Computed values

[r²SCAN] model 2 of the a-SiO2/a-InGaZnO4 interface with a nearby oxygen vacancy, 0.5 angstroms inside the InGaZnO4 (amorphous) from interface 2 (remark: one site in one model; one charge is only metastable; the glass itself may hold the carrier; the defect moves or rebonds away from this site; a lower structure may be missing; the same calculation in HSE06 missed its lab check): (+2/0) charge transition level above the a-InGaZnO4 VBM = 1.93 eV